First-principles data

formula	space group	case	theory	remark	result
HfTaNi6	P-6m2	-1% biaxial strain in the (11-20) plane	GGA-PBEsol	-	a-axis lattice constant 5.103 Å; c lattice constant 4.208 Å; mass per unit volume 12.34 g/cm^3; mean nearest-neighbor separation 2.479 Å; shortest center-to-vertex distance in the Ta coordination polyhedron 2.552 Å; distance from Ta to its farthest first-shell neighbor 2.598 Å
SnTiO4	No. 164	-	SevenNet-0 (machine-learned potential)	-	mean atomic volume 27.2 Å³ per atom
TlPbBr3	Pm-3m	-	GGA-PBEsol	-	mass per unit volume 5.473 g/cm^3; mean nearest-neighbor separation 3.154 Å; a-axis lattice constant 5.825 Å; mean distance between the thallium site and the 12 closest atoms 4.119 Å
CsCl-type TaW	-	-	MACE-MPA-0 (machine-learned potential)	-	ΔE relative to Amm2 -33.02 meV per atom
SnSi2Ge3	No. 44	[001] axis strained uniaxially by +0.5%	GGA-PBEsol	-	mean atomic volume 23.6 Å³ per atom
Cs5RbBr6	No. 10	-	HSE06+D3(BJ)	-	calculated energy band gap 5.35 eV
cubic hafnium oxide	No. 225	-	GGA-PBE	doubtful	softest optical mode frequency at q = 0 (negative if unstable) 239.0 cm-1
NaPSeTe	No. 160	-	HSE06@PBE	-	calculated energy band gap 1.20 eV
CdZn3SO3	No. 6	-	HSE06@PBE	-	calculated direct gap E_g,dir 1.476 eV
W2Re2S3Se5	No. 156	-	PBE+D3(BJ)	-	mean atomic volume 18.5 Å³ per atom
FeSi-type cobalt monosilicide	-	(001) plane strained biaxially by -3%, remaining dimensions unchanged	GGA-PBEsol	-	mean nearest-neighbor separation 2.253 Å; shortest center-to-vertex distance in the Co coordination polyhedron 2.253 Å; distance from Co to its farthest first-shell neighbor 2.675 Å
LaZnFeO4	No. 160	-	PET-OMat-S (machine-learned potential)	-	mean atomic volume 14.1 Å³ per atom